Within GGA-PBEsol, Ga₄MgLa in P6/mmm (remark: doubtful) is found to have an electronic DOS in a window of about ±0.2 eV centered on the Fermi energy of 0.401 states/eV per atom.

Y₄SeS₂ in R3̄m was studied in r2SCAN+D3(BJ)-ATM, where its electronic DOS in a window of about ±0.2 eV centered on the Fermi energy equals 0.485 states/eV per atom.

Within vdW-DF-C09, V6MoFe in P4/mmm (+2.4% biaxial strain in the (001) plane) is found to have an electronic DOS in a window of about ±0.2 eV centered on the Fermi energy of 1.043 states/eV per atom.

Hf2IrSi2 in C2/m (at 4 GPa) was studied in DFT-LDA, where its electronic DOS in a window of about ±0.2 eV centered on the Fermi energy equals 0.468 states/eV per atom.